{"formula": "GdVO₄(100) (I4₁/amd) covered by La₂O₂Te(101) (I4/mmm)", "xc": "r2SCAN+rVV10 with HSE06 band edges", "remark": "4f levels left out", "valence offset (film less substrate) [eV]": 3.75, "conduction offset (film less substrate) [eV]": 1.91}
{"formula": "monolayer SnS stacked on monolayer WTeSe", "xc": "r2SCAN+rVV10", "binding energy [meV/Å²]": 19.4, "spacing [Å]": 3.38, "interface dipole [eV]": -0.0401}
{"formula": "Cu3Au(111) on Ta2O5(100) (B-type pentoxide structure)", "xc": "r2SCAN+rVV10", "remark": "this method failed a lab check: a work of adhesion's change between two substrates", "work of separation [J/m²]": 0.670, "work of adhesion (at most twice the metal's surface energy) [J/m²]": 0.673, "contact angle [degrees]": 126}
{"formula": "film of BeSe(110) (F-43m) on InSe(0001) (P6₃/mmc)", "xc": "r2SCAN+rVV10", "work of separation [J/m²]": 0.222, "shortest distance across [Å]": 3.66, "interface dipole [eV]": -0.0297}
{"formula": "Ca₂CuAl₄Ge₂", "sg": "I4/mmm, No. 139", "xc": "r2SCAN", "formation energy [eV/atom]": -0.4}
{"formula": "zincblende GeSi", "xc": "r2SCAN", "density [g/cm³]": 3.92, "energy above competing phases [meV/atom]": 14, "cohesive energy [eV/atom]": 4.26}
{"formula": "monolayer PdSe2 on Nb(110)", "xc": "r2SCAN+rVV10 with HSE06 band edges", "remark": "the sheet didn't stay whole; this method failed a lab check: a barrier's change between two contacts, against spectra", "electron barrier [eV]": 1.01, "hole barrier [eV]": 1.23}
{"formula": "CuZn(110) on WC-ended W2C(110) (ζ-Fe2N structure)", "xc": "r2SCAN+rVV10", "work of separation [J/m²]": 3.23, "work of adhesion (at most twice the metal's surface energy) [J/m²]": 3.23, "contact angle [degrees]": 0, "spacing [Å]": 1.53}
{"formula": "P-3m1 SrMg2Bi2(0001) on I-42d CuAlS2(101)", "xc": "r2SCAN+rVV10 with HSE06 band edges", "valence offset (film less substrate) [eV]": 1.52, "conduction offset (film less substrate) [eV]": -1.05}
{"formula": "film of Ir₃Si(001) (I4/mcm) on Mg(0001) (P6₃/mmc), coincidence cell 4", "xc": "r2SCAN+rVV10", "work of separation [J/m²]": 4.09, "shortest distance across [Å]": 2.53, "contact potential [eV]": 1.37}
{"formula": "ZrMo₂(111) (Fd-3m)/Te₂O₅(001) (P2₁) interface", "xc": "r2SCAN+rVV10 with HSE06 band edges", "remark": "this method failed a lab check: a barrier's change between two metals on one substrate", "electron barrier [eV]": 0.630, "hole barrier [eV]": 2.71}
{"formula": "Fm-3m Co2FeAl(110) on Pm-3m SrTiO3(100), fit 3", "xc": "r2SCAN+rVV10", "remark": "this method failed a lab check: work of separation", "work of separation [J/m²]": 1.76}
{"formula": "Cmcm TiSi2(021) on F-43m AlP(110)", "xc": "r2SCAN+rVV10", "remark": "this method failed a lab check: work of separation", "work of separation [J/m²]": 1.37}
{"formula": "film of HgCdTe₂(001) (P-4m2) [zincblende (100)] on PbPo(100) (Fm-3m)", "xc": "r2SCAN+rVV10", "work of separation [J/m²]": 0.471, "shortest distance across [Å]": 3.35, "interface dipole [eV]": 0.0810}
{"formula": "R-3m Sb(0001) on F-43m CdSe(111)A", "xc": "r2SCAN+rVV10", "shortest distance across [Å]": 3.04, "interface dipole [eV]": -0.395}
{"formula": "monolayer Mg(OH)₂ stacked on monolayer arsenene", "xc": "r2SCAN+rVV10", "binding energy [meV/Å²]": 12.2, "spacing [Å]": 2.64, "interface dipole [eV]": -0.185}
{"formula": "LaAlO₃(11-20) (R-3c) covered by Ca₂Ta₂O₇(110) (Fd-3m)", "xc": "r2SCAN+rVV10 with HSE06 band edges", "valence offset (film less substrate) [eV]": 1.46, "conduction offset (film less substrate) [eV]": -0.0700}
{"formula": "Hg₀.₂₅Mg₀.₇₅S₀.₈₇₅Te₀.₁₂₅/GaAs₀.₁₂₅P₀.₃₇₅Sb₀.₅ interface, pseudomorphic on InP(110)", "xc": "HSE06+SOC", "hole barrier from the first layer into the second [eV]": -1.44, "theoretical first layer's gap [eV]": 2.18, "theoretical second layer's gap [eV]": 0.898}
{"formula": "film of MoS₂(0001) (P6₃/mmc) on GeO₂(110) (P4₂/mnm)", "xc": "r2SCAN+rVV10", "work of separation [J/m²]": 0.355, "shortest distance across [Å]": 3.03, "interface dipole [eV]": -0.0838}
{"formula": "film of Co(0001) (P6₃/mmc) on MgPSe₃(0001) (R-3)", "xc": "r2SCAN+rVV10", "shortest distance across [Å]": 2.27, "interface dipole [eV]": 0.0208}
{"formula": "film of Nb₂B₃(111) (Cmcm) on V(110) (Im-3m)", "xc": "r2SCAN+rVV10", "work of separation [J/m²]": 5.04, "shortest distance across [Å]": 2.16, "contact potential [eV]": -0.695}
{"formula": "Im-3m Na(110) on I4/mmm MoSi2(001)", "xc": "r2SCAN+rVV10", "work of separation [J/m²]": 1.48, "shortest distance across [Å]": 2.92, "contact potential [eV]": -1.67}
{"formula": "Fm-3m YB12(100) on Cmcm ZrSi(010)", "xc": "r2SCAN+rVV10", "work of separation [J/m²]": 3.47, "shortest distance across [Å]": 2.26, "contact potential [eV]": 0.634}
{"formula": "F-43m GaAs(111)B on P-3m1 SrZn2P2(0001)", "xc": "r2SCAN+rVV10", "work of separation [J/m²]": 1.11, "shortest distance across [Å]": 2.23, "interface dipole [eV]": -0.241}